Calculated properties

Task: estimate the r2SCAN result for a Zn atom (bonded to 4 O; to 5 O without the defect; 2.30 Å from the defect) at an O vacancy holding two H (charge +2; as one H on metal and a hydroxyl; the missing O was bonded to 2 Ga and 1 Zn; nearest metals Ga at 1.8 Å, Ga at 1.9 Å, Zn at 2.3 Å, Zn at 2.7 Å and Zn at 3.6 Å) in a-GaZnO (Ga:Zn = 1:2) (remark: not checked against measurements; a learned potential made the glass; without the cell's charged background, about 0.2 eV higher per unit of positive charge; with the core hole its sign may differ).
Answer: initial-state zinc 1s core-electron binding energy minus its mean value in the film without defects 1.03 eV and initial-state zinc 1s core-electron binding energy minus that of the same atom without the defect 1.03 eV

Task: estimate the r²SCAN-D4/SMD//B3LYP-D4 with no outer waters result for the aqueous conversion of [Ti(C2H3O3)(OH)3(H2O)] (distorted octahedral, singlet, ligand bound by 1 alcohol OH and 1 carboxyl O, protonated at coordinated alcohol O) to [Ti(C2H2O3)(OH)2(H2O)] (trigonal bipyramidal, singlet, ligand bound by 1 alcohol O and 1 carboxyl O) (balanced by liquid water; ligand, in any protonation state: glycolate) (remark: not checked against measurements).
Answer: standard Gibbs energy change at 25 °C 1.7 kJ mol⁻¹

Q: What does HSE06 at r²SCAN's lattice give for N on O's site next to Zr on Si's site in alpha-quartz SiO2 [P3221] (charge +2, C1 symmetry)?
A: The N–O bond length at the defect is 1.311 Å.

Task: estimate the transition-state theory on HSE06-D3(BJ)//r²SCAN+rVV10 result for the reaction N-H* + TiCl4 → N-TiCl3* + HCl at a full inhibitor layer of acetylacetone (enol) (bound by Hacac + NH2* → C5H7O2* + NH3; 3.4 per nm²), less one molecule per cell, on amorphous Si3N4 with 4.3 NH2 and 4.3 NH per 100 Å² of surface (1.16 nm² cell, gas at 10 Pa) (remark: not checked against measurements; its edge-sharing tetrahedra may be unusually reactive; one patch of a glass that a learned potential made; the slab has a lower form; with estimated vibrations).
Answer: activation energy for reaction out of the adsorbed state from the Arrhenius equation at 250 °C 2.01 eV, log10(k/s⁻¹) from the adsorbed state at 250 °C -6.3, log10 k_r (reverse reaction, k_r in s⁻¹) at 250 °C 11.5 and log10 of the reactive sticking probability at 250 °C -14.4